DFT results

| Crystal | System | Method | Remark | Gibbs energy of the reactant complex relative to the separated reactants (25 °C) [kJ/mol] | Gibbs energy of the first transition state relative to the separated reactants (Si-F forms and 2 H transfers, 25 °C) [kJ/mol] | Gibbs energy of the intermediate relative to the separated reactants (adduct, 25 °C) [kJ/mol] | Gibbs energy of the second transition state relative to the separated reactants (Si-O forms, Si-C breaks and 3 H transfers, 25 °C) [kJ/mol] | Gibbs energy of the product complex relative to the separated reactants (25 °C) [kJ/mol] |
|---|---|---|---|---|---|---|---|---|
| cleavage of the Si-C bond in SiF<sub>3</sub>-CH<sub>2</sub>OH by aqueous HF, a cluster model for as-deposited and plasma-treated low-k dielectrics | 3 additional explicit water molecules, 1 M etchant, associative mechanism | r²SCAN-D4/SMD//B3LYP-D4 | this method missed its lab check | 18.7 | 21.4 | -12.7 | 100.2 | -121.8 |